DFT results

At the ωB97X-D3(BJ) level, gaseous Si(OMe)3(OAc)⁻ (doublet, anion of: (acetato)trimethoxysilane) (remark: the ion is at best metastable) shows a highest Hirshfeld spin population among the individual methoxo ligands of 0.01 and a Hirshfeld spin population on the acetato ligand of 0.94.